Calculated properties

| formula | space group | system | method | remark | result | expt. |
|---|---|---|---|---|---|---|
| In2GaP2As | Cm | - | evGW0@r2SCAN | - | calculated energy band gap 1.26 eV | - |
| intermetallic Pt4NiAg | P4/mmm | spin-polarized, FM | LAK | doubtful: it includes the strain energy of another functional's geometry | ΔHf -0.08 eV atom⁻¹ | - |
| intermetallic NbPt2Ni | I4/mmm | - | PBEsol+SOC | - | calculated energy band gap 0.00 eV | - |
| potassium plutonium chloride K2PuCl6 | C2/m | - | r²SCAN | without LO-TO splitting | highest phonon wavenumber at q = 0 (without LO–TO splitting) 298 cm⁻¹ | - |
| ordered ZrS0.2Se1.8 | P3m1 | under biaxial strain of -1% in the (0001) plane | rVV10 | - | calculated energy band gap 0.19 eV | - |
| ordered Ga0.5Al0.5N | Cm | under biaxial strain of -0.75% in the (100) plane | LDA | - | electron band mass 0.25 mₑ | - |
| UCd2O5 | C2/c | +3% biaxial strain in the (001) plane, other dimensions held | GGA-PBEsol | - | hole effective mass (harmonic mean over directions) 2.231 mₑ; strain energy 20.80 meV/atom; average of the two in-plane principal stresses (tension taken as positive) 7.224 GPa | - |
| Sr2SI2 | R-3m | - | HSE06+D3 | - | calculated energy band gap 3.97 eV | - |
| indium telluride In7Te | Fm-3m | - | HSE | - | ΔHf -0.02 eV atom⁻¹ | - |
| strontium tin fluoride Sr3SnF2 | Cmcm | at p = 1 GPa | evGW0@r2SCAN | - | calculated minimum direct band gap 1.860 eV; median optical transition energy 3.069 eV | - |
| Sc4SiS4 | Cc | - | PET-OMat-S (machine-learned potential) | - | G_VRH 29.68 GPa; E_Hill 78.97 GPa; Voigt-Reuss-Hill Poisson ratio ν_VRH 0.330; longitudinal wave velocity of the polycrystalline aggregate 6.092 km/s; speed of sound (shear waves, polycrystal) 3.066 km/s; elastic Debye temperature θD 379.3 K | - |
| Na2TlNbO4 | I-42m | +1% biaxial strain in the (110) plane | mTASK | - | calculated energy band gap 5.48 eV | - |
| lead tin sulfide Pb4Sn3S7 | Imm2 | - | LDA | - | volume 23.9 Å³ per atom | - |
| vanadium cadmium bromide VCdBr4 | C2/m | ferromagnetic alignment | LDA | - | volume 25.0 Å³ per atom | - |
| ordered Cd0.5Zn0.5SiO3 | P3m1 | - | MACE-MPA-0 (machine-learned potential) | - | lowest zone-center optical phonon frequency (negative if imaginary) 43.50 cm⁻¹ | - |
| intermetallic Mo4Ir2PtAg | Pmm2 | - | SCAN | doubtful: it includes the strain energy of another functional's geometry | ΔHf -0.18 eV atom⁻¹ | - |
| silver zinc gallium sulfide AgZnGaS3 | Cm | under biaxial strain of -1% in the (001) plane | r²SCAN | - | volume 20.6 Å³ per atom | - |
| CuAu-ordered InGaP2 | P-4m2 | +1.2% biaxial strain in the (001) plane | GW (G0W0@PBEsol) | - | calculated energy band gap 1.53 eV | InGaP2 (phase not stated): band gap = 1.83 eV (p-type) |
| hafnium oxide HfO | I41md | - | HSE | doubtful | calculated energy band gap 0.25 eV | - |
| intermetallic Ti3Ru4Pt2Al3 | P-3m1 | - | MACE-MPA-0 (machine-learned potential) | - | lowest zone-center optical phonon frequency (negative if imaginary) 61.25 cm⁻¹ | - |
| sodium indium sulfide NaInS2 | I-42d | - | HSE | - | calculated energy band gap 3.08 eV | NaInS2 (R-3m): band gap = 2.3 eV |
| intermetallic AgCu4Mg3Zn | Fmm2 | - | r2SCAN+SOC | doubtful: it includes the strain energy of another functional's geometry | ΔHf -0.02 eV atom⁻¹ | - |
| sodium lithium copper fluoride NaLiCuF6 | P-31c | - | SevenNet-0 (machine-learned potential) | - | ΔHf -1.92 eV atom⁻¹ | - |
| uranium rhodium germanide URh2Ge2 | I4/mmm | - | OFR2 | doubtful: it includes the strain energy of another functional's geometry | ΔHf -0.56 eV atom⁻¹ | - |
| intermetallic Pd3Zn2In | P4/mmm | - | r²SCAN | - | cell length a 3.035 Å; lattice constant c 9.880 Å; mass density 10.31 g cm⁻³; mean distance to the closest neighbouring atom 2.673 Å; minimum first-shell coordination distance d_min of Pd 2.638 Å; longest Pd–X distance (X = first-shell neighbor) 3.068 Å | - |
| Na2AlBO4 | I-4 | - | TPSS | doubtful: it includes the strain energy of another functional's geometry | ΔHf -2.41 eV atom⁻¹ | - |
| D019 WIr3 | P63/mmc | - | HSE | doubtful | density of electronic states g(E) within roughly 0.2 eV on either side of the Fermi level 0.361 states/eV per atom | - |
| Ba2Cd2As2O | I4/mmm | - | GGA-PBEsol | - | volume 25.1 Å³ per atom | - |
| silver sodium indium telluride AgNaIn2Te4 | I-4 | cell parameters taken from AgCuIn2Te4 | HSE | - | calculated energy band gap 1.81 eV | - |
| magnesium silver gold oxide Mg2AgAuO4 | Cmmm | - | r²SCAN | - | density of electronic states g(E) within roughly 0.2 eV on either side of the Fermi level 0.386 states/eV per atom | - |
| intermetallic Ti3Ag3Au | Cmcm | ordered Cmcm structure with 44% unlike-atom pairs | MACE-MPA-0 (machine-learned potential) | - | ΔHf -0.11 eV atom⁻¹ | - |
| intermetallic CrPt2 | Immm | - | HSE | not the ground state; doubtful | lowest zone-center optical phonon frequency (negative if imaginary) 112.2 cm⁻¹ | - |